At the r2SCAN level, C₂N₂OSc₆ (space group C2/m, #12) shows a 3d-projected electron count per Sc site in the occupied bands of 1.6, a Sc 3d-band center vs. EF (occupied states) of -2.64 eV, a 2p-projected electron count per C site in the occupied bands of 3.5, a C 2p-band center vs. EF (occupied states) of -1.90 eV, a 2p-projected electron count per O site in the occupied bands of 5.0 and an O 2p-band center vs. EF (occupied states) of -5.60 eV.
At the r2SCAN+rVV10 level, PtAu2Bi6 (space group P-31m) shows a 5d-projected electron count per Pt site in the occupied bands of 9.0, a Pt 5d-band center vs. EF (occupied states) of -3.34 eV, a 5d-projected electron count per Au site in the occupied bands of 9.6, an Au 5d-band center vs. EF (occupied states) of -5.16 eV, a 6s-projected electron count per Bi site in the occupied bands of 1.9 and a Bi 6s-band center vs. EF (occupied states) of -11.00 eV.
According to r2SCAN, CrMg₃N₈Ta₃ (space group R3̄m, #166) has a 3d-projected electron count per Cr site in the occupied bands of 4.4, a normalized first moment of the occupied Cr 3d projected density of states about the VBM of -2.10 eV, a 5d-projected electron count per Ta site in the occupied bands of 2.7, a normalized first moment of the occupied Ta 5d projected density of states about the VBM of -4.82 eV, a 2p-projected electron count per N site in the occupied bands of 4.4 and a normalized first moment of the occupied N 2p projected density of states about the VBM of -3.72 eV.
At the r2SCAN+rVV10 level, C₄H₁₀Cl₂N₆O₄Zn (space group P2₁/c, #14) shows a 2p-projected electron count per N site in the occupied bands of 4.1, a normalized first moment of the occupied N 2p projected density of states about the VBM of -5.16 eV, a 1s-projected electron count per H site in the occupied bands of 0.5, a normalized first moment of the occupied H 1s projected density of states about the VBM of -7.41 eV, a 3p-projected electron count per Cl site in the occupied bands of 5.7 and a normalized first moment of the occupied Cl 3p projected density of states about the VBM of -0.86 eV.